First-principles data

Calculations on rutile TiO2 with 1 Ti replaced by Mg and 1 oxygen vacancy in a supercell of 8 formula units (most energetically favorable configuration examined, (001) film with 0% biaxial misfit strain, symmetry Cm, ideal rutile parent-cell axes a ≤ b, constant-strain monodomain response at 0 K) with r²SCAN+rVV10 with PBEsol's Born charges and ε∞ (remark: this method missed its lab check; undoped rutile TiO2 comes out much too soft) yield a mean static permittivity of 78.7, a static permittivity normal to the film of 98.3, a static permittivity along a of 68.9, a static permittivity along b of 68.9 and a static permittivity along c of 98.3.
With r²SCAN-D4//ωB97X-D3(BJ), we obtain for the dipolar dissociation (DD) channel e⁻ + IrF(NH2) → F⁻ + [Ir(NH2)]⁺ + e⁻ (gas phase) (remark: not checked against measurements; a ground state's spin is unsure) a thermochemical threshold energy at 0 K of 9.69 eV.
Calculations on the complex formed by a substitutional Zn atom and a substitutional As atom (ZnSi–AsSi) in diamond cubic Si in Fd-3m (charge 0, spin 1/2, about Cs symmetry, nucleus: Si with 4 Si at 2.35 to 2.36 Å, 3.81 Å from the atom with the most spin, mean of 2 alike, the lower in isotropic coupling's size of 2 such) with HSE06 hybrid DFT (remark: the isotropic part lacks core polarization) yield a principal ²⁹Si hyperfine value (smallest in size) of -2.79 MHz, a principal ²⁹Si hyperfine value (middle in size) of -2.88 MHz and a principal ²⁹Si hyperfine value (largest in size) of -10.4 MHz.
With harmonic transition-state theory on RPBE//rev-vdW-DF2, we obtain for Br atom transfer from adsorbed AlBr2I to the Al-terminated Al3Ta(110) surface, leaving AlBrI* a log10 of the forward rate constant in s⁻¹ (200 °C) of 9.5, a log10 of the forward rate constant in s⁻¹ (300 °C) of 10.1, a log10 of the forward rate constant in s⁻¹ (400 °C) of 10.4, a log10 of the backward rate constant in s⁻¹ (300 °C, per site at unit coverages) of 11.5 and a log10 of the reaction probability per collision from the gas (300 °C) of 0.0.
Calculations on the aqueous conversion of [Ca(HPO4)(H2O)7] (dodecahedral, singlet, ligand bound by 1 phosphoryl O, protonated at phosphoryl O) to [Ca(HPO4)(H2O)6] (pentagonal bipyramidal, singlet, ligand bound by 1 phosphoryl O, protonated at phosphoryl O) (balanced by liquid water; ligand, in any protonation state: phosphate) with ωB97M-V/SMD//B3LYP-D4 with no outer waters (remark: not checked against measurements) yield a standard Gibbs energy change at 25 °C of -5.0 kJ/mol.
With transition-state theory on rev-vdW-DF2//r²SCAN+rVV10 (no better than guessing on published processes), we obtain for the initial uptake of tricarbonyl(cycloheptatriene)molybdenum after the inhibitor butanal (100 Pa; a full layer wherever it stays) on adsorbate-free TiN(100) paired with non-crystalline Al2O3 bearing 7.2 OH per square nanometre (at 10 Pa precursor) (remark: this method missed its lab check on sticking probabilities; first steps on ideal surfaces, not a film's selectivity; one patch of a glass that a learned potential made; the limits are for a further step that takes 1 s or no time; the slab has a lower form; this approach missed its lab check on selectivity; uptake on Al2O3 is rough; uptake on TiN(100) may be too low) a lower limit of log10 of the uptake rate on TiN(100) over that on Al2O3 (150 °C) of -29.7, a lower limit of log10 of the uptake rate on TiN(100) over that on Al2O3 (250 °C) of -24.2, a upper limit of log10 of the uptake rate on TiN(100) over that on Al2O3 (150 °C) of -28.4 and a upper limit of log10 of the uptake rate on TiN(100) over that on Al2O3 (250 °C) of -23.2.
With r²SCAN+SOC, we obtain for Zr5Sn3N in P63/mcm (r2SCAN structure) a ballistic conductance per area (across the (0001) plane) of 0.347 ×10¹⁵ S/m², a ballistic conductance per area (across the (10-10) plane) of 0.237 ×10¹⁵ S/m², a ballistic conductance per area (across the (11-20) plane) of 0.239 ×10¹⁵ S/m² and a ballistic conductance per area (across the (10-11) plane) of 0.322 ×10¹⁵ S/m².
With RPBE ΔSCF on r²SCAN+rVV10 geometries, we obtain for an N atom (in C6H14NSi; bonded to 2 C and Si) of reacted SiH3(NiPr2) (split into C6H14NSi (on Ru) and 3 × H (on Ru)) on bare Ru(0001) (coverage 0.99 per nm²) (remark: not checked against measurements; other products may be lower) a core-level N 1s binding-energy shift (relative to N bonded to 2 C and Si in gaseous SiH3(NiPr2), after adding the adsorbate-free surface's work function) of -0.88 eV.
With rev-vdW-DF2//r²SCAN+rVV10, we obtain for the etch reaction ZrF4(s) + PMe3(g) → ZrF4(PMe3)(g) of solid ZrF4 in C2/c (remark: only r2SCAN+rVV10 has a lab check's verdict) an overall reaction energy per atom removed of 1.10 eV.
With B3LYP-D4/C-PCM, we obtain for the second transition state in the aqueous cleavage of the Sn-O bond of Sn(OH)3-OIn(OH)2(H2O) (a cluster model of an oxide of In, Ga, Zn or Sn, such as IGZO or ITO) by oxalic acid (3 further explicit waters, etchant at 1 mol/L, a path on which the metal first binds the new group; at this point: Sn-O breaks) a Sn-O distance (bond to the leaving group) of 3.117 Å and a magnitude of the imaginary frequency of 87 cm-1.
With binary-encounter-Bethe (BEB) theory on Hartree-Fock orbitals with an ωB97M-V threshold, we obtain for gaseous InCl2(OMe) (name: dichloro(methoxo)indium) (remark: not checked against measurements) an electron-impact ionization rate coefficient (Maxwellian electrons, kT = 2 eV) of 2.4e-16 m³/s, an electron-impact ionization rate coefficient (Maxwellian electrons, kT = 3 eV) of 2.3e-15 m³/s, an electron-impact ionization rate coefficient (Maxwellian electrons, kT = 5 eV) of 1.6e-14 m³/s and an electron-impact ionization rate coefficient (Maxwellian electrons, kT = 10 eV) of 9.1e-14 m³/s.
Calculations on the first transition state in the aqueous cleavage of the Si-O bond of Si(OH)F2-OSiH3 (a cluster model of SiO2) by water (helped by ethylenediamine) (3 further explicit waters, etchant at 1 mol/L, associative path; at this point: Si-O forms and H transfer) with B3LYP-D4/C-PCM yield a Si-O distance (bond to the leaving group) of 1.659 Å, a magnitude of the imaginary frequency of 387 cm-1, a Si-O distance (forming bond) of 1.987 Å and an angle between the forming bond and the bond to the leaving group of 86 degrees.